Calculations on δ-tungsten mononitride (space group P-6m2) with vdW-DF3-opt2 yield an average DOS within approximately ±0.4 eV of the Fermi level of 0.532 states/eV per atom.

With PBEsol, we obtain for GaAl5N3As3 (space group P3m1) (on the lattice of GaAl5N3P3) an average DOS within approximately ±0.4 eV of the Fermi level of 0.139 states/eV per atom.

Calculations on Hf2ZrNb6Mo3 (space group Cmmm) with HSE06 yield an average DOS within approximately ±0.4 eV of the Fermi level of 0.908 states/eV per atom and a ΔH_mix relative to HfNb2Mo (P4/mmm) and ZrNb2Mo (P4/mmm) of 0.601 meV/atom.

With optB88-vdW, we obtain for 9R-barium ruthenate (space group R-3m) (-3.6% uniaxial deformation along [11-20]) (remark: doubtful: the average over energy may be far from the value at the Fermi level itself, and can even change the other way) an average DOS within approximately ±0.4 eV of the Fermi level of 0.614 states/eV per atom.